First-principles data

We ran r²SCAN on HSE06 geometries on a Li_Hf center in monoclinic HfO₂ [P2₁/c, No. 14] (charge -2, spin 1/2, about C1 symmetry, nucleus: O with 3 Hf at 2.04 to 2.18 Å, 2.73 Å from the atom with the most spin) (remark: this charge is never the stable one; in a test radical the isotropic part was over 25% off the all-electron value) and found that its ¹⁷O hyperfine coupling (A_xx + A_yy + A_zz)/3 is -11.9 MHz and its axial component of the ¹⁷O hyperfine tensor, (A∥ − A_iso)/2 is -8.65 MHz.